Calculated properties

With r2SCAN ΔSCF on r2SCAN+rVV10 geometries, we obtain for an N atom (bonded to 3 C, and to Hf of the surface) of intact adsorbed NMe3 on amorphous HfO₂ surface at a coverage of 6.7 OH per nm² (coverage = 0.84/nm2) (remark: its lab check passed, but had no case like this; one small patch, and a learned potential made the glass) a N 1s binding energy (referenced to the vacuum level of the adsorbate-free surface, calibrated to one measured line) of 404.65 eV.
Calculations on an N atom (bonded to 2 C, and to Si of the surface) of intact adsorbed pyridine on dried amorphous SiO2, with strained, exposed Si and 1.4 free OH per nm² (coverage 0.69 per nm²) with r2SCAN ΔSCF on r2SCAN+rVV10 geometries (remark: its lab check passed, but had no case like this; one small patch, and a learned potential made the glass; the surface is metastable, as it has a lower form) yield a N 1s binding energy (referenced to the vacuum level of the adsorbate-free surface, calibrated to one measured line) of 407.01 eV.
Calculations on a surface N atom (bonded to 2 Si, and to Hf of the adsorbate; 1.4 Å below the adsorbate-free surface's top heavy atom) beside the adsorbed product of the step Hf-N-H* + Ti(NMe2)4 → Hf-N-Ti(NMe2)3* + HNMe2 (earlier: HfCl4 binds at N-H and loses Cl as HCl, then NH3 replaces the grafted group's Cl with NH2, releasing HCl (three times)) on β-Si3N4(0001) with 6.0 NH2 and 6.0 NH per nm² (coverage 0.67 per nm²) with HSE06 ΔSCF on r2SCAN+rVV10 geometries (remark: its lab check passed, but had no case like this; the product may have lower forms) yield a N 1s binding energy (referenced to the vacuum level of the adsorbate-free surface, calibrated to one measured line) of 399.56 eV and a N 1s core-level shift with respect to the substrate line of -0.88 eV.
Calculations on an N atom (bonded to 2 H and C, and to Al of the surface) of intact adsorbed aniline on amorphous Al₂O₃ surface at a coverage of 7.2 OH per nm² (coverage = 0.90/nm2) with PBEsol ΔSCF on r2SCAN+rVV10 geometries (remark: one small patch, and a learned potential made the glass; the surface is metastable, as it has a lower form) yield a N 1s binding energy (referenced to the vacuum level of the adsorbate-free surface, calibrated to one measured line) of 406.10 eV.
With PBEsol ΔSCF on r2SCAN+rVV10 geometries, we obtain for an N atom (in C10H31N5Ta, which has no bond to the surface; bonded to H, 2 C and Ta) of reacted Ta(NMe2)5 (turned into C10H31N5Ta (with H from the slab, with no bond to the surface)) on Ru(0001), with a full layer of H in fcc hollows (coverage 0.99 per nm²) (remark: its lab check passed, but had no case like this; other products may be lower; the hole is probably overscreened in this small cell; a charge-transfer final state, so the main line may lie higher) an E_B(N 1s) (E_F = 0, calibrated to one experimental line) of 400.73 eV.
With r2SCAN ΔSCF on r2SCAN+rVV10 geometries, we obtain for an N atom (bonded to 3 H, and to Ga of the surface; donating an H bond to O) of intact adsorbed NH3 on amorphous InGaZnO₄ surface at a coverage of 6.9 OH per nm² (coverage = 0.86/nm2) (remark: its lab check passed, but had no case like this; one small patch, and a learned potential made the glass; the surface is metastable, as it has a lower form) a N 1s binding energy (referenced to the vacuum level of the adsorbate-free surface, calibrated to one measured line) of 405.36 eV.
Calculations on a surface N atom (bonded to 3 Al, and to Al of the adsorbate; level with the adsorbate-free surface's top heavy atom) beside intact adsorbed AlMe2Cl on bare (10-10) face of AlN (coverage = 1.08/nm2) with HSE06 ΔSCF on r2SCAN+rVV10 geometries (remark: its lab check passed, but had no case like this; at best metastable, as a reacted form is lower) yield a N 1s binding energy (referenced to the vacuum level of the adsorbate-free surface, calibrated to one measured line) of 401.37 eV and a N 1s core-level shift with respect to the substrate line of 0.25 eV.
Calculations on an N atom (bonded to 2 C and Si, and to Si of the surface; one of 2 alike) of intact adsorbed SiH2(NEt2)2 on adsorbate-free CoSi₂(111) cut to expose an intact Si-Co-Si sandwich layer (coverage = 0.91/nm2) with r2SCAN ΔSCF on r2SCAN+rVV10 geometries (remark: its lab check passed, but had no case like this; partly dissociated, with a bond stretched by over 18%; at best metastable, as a reacted form is lower) yield an E_B(N 1s) (E_F = 0, calibrated to one experimental line) of 398.43 eV.
Calculations on an N atom (bonded to N, and to Si and Ti of the surface) of intact adsorbed N2O on clean C54 TiSi₂(001) surface (coverage = 0.64/nm2) with r2SCAN ΔSCF on r2SCAN+rVV10 geometries (remark: its lab check passed, but had no case like this; the thin slab distorts; the surface is metastable, as it has a lower form; at best metastable, as a reacted form is lower) yield an E_B(N 1s) (E_F = 0, calibrated to one experimental line) of 397.38 eV.
Calculations on a surface N atom (bonded to 5 Ti, and to Si of the adsorbate; level with the adsorbate-free surface's top heavy atom) beside intact adsorbed SiH3(NiPr2) on bare TiN(100) (coverage 0.86 per nm²) with PBEsol ΔSCF on r2SCAN+rVV10 geometries (remark: its lab check passed, but had no case like this) yield an E_B(N 1s) (E_F = 0, calibrated to one experimental line) of 397.60 eV and a N 1s core-level shift with respect to the substrate line of 0.17 eV.
With r2SCAN ΔSCF on r2SCAN+rVV10 geometries, we obtain for an N atom (bonded to 2 Ni and 3 Al of the surface) of reacted NF3 (split into N (on Al and Ni) and 3 × F (on Al)) on bare (110) face of NiAl (coverage = 1.08/nm2) (remark: its lab check passed, but had no case like this; other products may be lower) an E_B(N 1s) (E_F = 0, calibrated to one experimental line) of 396.51 eV.